{"formula": "A15 vanadium-gallium", "sg": "Pm-3n, #223", "lab value": "a = 4.816 Å (A15), density = 6.6 g/cm³ (A15 (Cr3Si type))", "xc": "DFT (PBE)", "unit-cell parameter a [Å]": 4.787, "density ρ [g/cc]": 6.739, "average nearest-neighbor distance [Å]": 2.464, "shortest Ga–neighbor distance in the first coordination shell [Å]": 2.676, "distance from Ga to its farthest first-shell neighbor [Å]": 2.676}
{"formula": "TeMoO6", "sg": "Amm2, #38", "case": "at 6 GPa", "xc": "DFT (PBE)", "unit-cell parameter a [Å]": 7.484, "unit-cell parameter b [Å]": 5.384, "lattice parameter c [Å]": 5.408, "density ρ [g/cc]": 4.871, "average nearest-neighbor distance [Å]": 1.836, "Te-site bond length averaged over the 6 nearest neighbours [Å]": 1.902}